Crystal & Space group & Functional & Result \\
\hline
Ni4YZn8 & #139 & DFT (r2SCAN) & crystallographic density D_x 7.89 g/cm³; decomposition energy ΔE_d (compound minus competing phases) 15 meV atom⁻¹; atomization energy per atom 2.96 eV per atom; density of states at the Fermi level 0.50 per eV per atom \\
Zn2P2Se6 & C2/m & hybrid DFT (HSE06) & calculated smallest direct gap 2.55 eV; calculated E_gap with SO coupling 2.17 eV \\